DFT results

C monomer on bare InP(110) by DFT (PBEsol) (remark: the same calculation in r2SCAN+rVV10 missed its lab check on barriers; the adatom is metastable, as it's lower once it enters or rearranges the surface; it may sink or react before it hops; the saddle lies beneath the surface) => hopping barrier in the direction with the second-lowest diffusion barrier 1.476 eV